Computed values

At the optB88-vdW//rev-vdW-DF2 level, adsorbed BH2OC(CH3)(CHC(CH3)(O)) on Ru(10-11) (remark: the same calculation in rev-vdW-DF2 missed its lab check on binding energies; some starts fell apart, so it may be short-lived) shows a ΔG_ads (harmonic approximation, 200 °C, 10 Pa) of -1.43 eV, a ΔG_ads (harmonic approximation, 300 °C, 10 Pa) of -1.12 eV and a ΔG_ads (harmonic approximation, 400 °C, 10 Pa) of -0.82 eV.
At the optB88-vdW//rev-vdW-DF2 level, SiCl2I2* on Si-terminated CoSi2(111) (remark: the same calculation in rev-vdW-DF2 missed its lab check on binding energies) shows a ΔG_ads (harmonic approximation, 200 °C, 10 Pa) of 0.64 eV, a ΔG_ads (harmonic approximation, 300 °C, 10 Pa) of 0.91 eV and a ΔG_ads (harmonic approximation, 400 °C, 10 Pa) of 1.17 eV.
According to r2SCAN+rVV10//rev-vdW-DF2, CH3CH(CH3)CH(CH3)CH3 adsorbed on Ru/Si-terminated CsCl-type RuSi(110) (remark: the same calculation in rev-vdW-DF2 missed its lab check on binding energies) has a ΔG_ads (harmonic approximation, 200 °C, 10 Pa) of 0.49 eV, a ΔG_ads (harmonic approximation, 300 °C, 10 Pa) of 0.74 eV and a ΔG_ads (harmonic approximation, 400 °C, 10 Pa) of 0.98 eV.
At the r2SCAN+rVV10//rev-vdW-DF2 level, SiH3CH2CHCH2 adsorbed on Ni/Si-terminated NiSi(010) (axes b < a < c) (remark: the same calculation in rev-vdW-DF2 missed its lab check on binding energies) shows a ΔG_ads (harmonic approximation, 200 °C, 10 Pa) of -1.67 eV, a ΔG_ads (harmonic approximation, 300 °C, 10 Pa) of -1.35 eV and a ΔG_ads (harmonic approximation, 400 °C, 10 Pa) of -1.03 eV.
According to r2SCAN+rVV10//rev-vdW-DF2, Hacac adsorbed on Al-terminated RuAl(100) (Hacac: acetylacetone (enol)) (remark: the same calculation in rev-vdW-DF2 missed its lab check on binding energies; some starts fell apart, so it may be short-lived) has a ΔG_ads (harmonic approximation, 200 °C, 10 Pa) of -1.12 eV, a ΔG_ads (harmonic approximation, 300 °C, 10 Pa) of -0.81 eV and a ΔG_ads (harmonic approximation, 400 °C, 10 Pa) of -0.50 eV.
According to optB88-vdW//rev-vdW-DF2, W((CH3)3CN)2(N(CH3)2)2 adsorbed on W(110) (remark: the same calculation in rev-vdW-DF2 missed its lab check on binding energies) has a ΔG_ads (harmonic approximation, 200 °C, 10 Pa) of -2.76 eV, a ΔG_ads (harmonic approximation, 300 °C, 10 Pa) of -2.36 eV and a ΔG_ads (harmonic approximation, 400 °C, 10 Pa) of -1.96 eV.
At the r2SCAN+rVV10//rev-vdW-DF2 level, atomic Br adsorbed on N/Ti-terminated TiN(100) (remark: the same calculation in rev-vdW-DF2 missed its lab check on binding energies) shows a ΔG_ads (harmonic approximation, 200 °C, 10 Pa) of -2.79 eV, a ΔG_ads (harmonic approximation, 300 °C, 10 Pa) of -2.60 eV and a ΔG_ads (harmonic approximation, 400 °C, 10 Pa) of -2.40 eV.
At the rev-vdW-DF2 level, (CH3)3CNH2* on Si-terminated TaSi2(10-12) (remark: this method missed its lab check on binding energies) shows a ΔG_ads (harmonic approximation, 200 °C, 10 Pa) of 0.18 eV, a ΔG_ads (harmonic approximation, 300 °C, 10 Pa) of 0.44 eV and a ΔG_ads (harmonic approximation, 400 °C, 10 Pa) of 0.70 eV.
According to optB88-vdW//rev-vdW-DF2, MoCp(CO)2(NO) adsorbed on Mo(321) (remark: the same calculation in rev-vdW-DF2 missed its lab check on binding energies) has a ΔG_ads (harmonic approximation, 200 °C, 10 Pa) of -4.49 eV, a ΔG_ads (harmonic approximation, 300 °C, 10 Pa) of -4.14 eV and a ΔG_ads (harmonic approximation, 400 °C, 10 Pa) of -3.79 eV.
According to RPBE//rev-vdW-DF2, MoI3 adsorbed on Mo/Si-terminated tetragonal MoSi2(110) (remark: the same calculation in rev-vdW-DF2 missed its lab check on binding energies) has a ΔG_ads (harmonic approximation, 200 °C, 10 Pa) of -2.32 eV, a ΔG_ads (harmonic approximation, 300 °C, 10 Pa) of -2.02 eV and a ΔG_ads (harmonic approximation, 400 °C, 10 Pa) of -1.72 eV.
At the rev-vdW-DF2 level, Al(N(CH3)2)3 adsorbed on Al/Rh-terminated RhAl(110) (remark: this method missed its lab check on binding energies) shows a ΔG_ads (harmonic approximation, 200 °C, 10 Pa) of -1.21 eV, a ΔG_ads (harmonic approximation, 300 °C, 10 Pa) of -0.90 eV and a ΔG_ads (harmonic approximation, 400 °C, 10 Pa) of -0.60 eV.
According to r2SCAN+rVV10//rev-vdW-DF2, CH3CH(CH3)CH3 adsorbed on Al-terminated Al3Ta(110) (remark: the same calculation in rev-vdW-DF2 missed its lab check on binding energies) has a ΔG_ads (harmonic approximation, 200 °C, 10 Pa) of 0.75 eV, a ΔG_ads (harmonic approximation, 300 °C, 10 Pa) of 0.96 eV and a ΔG_ads (harmonic approximation, 400 °C, 10 Pa) of 1.17 eV.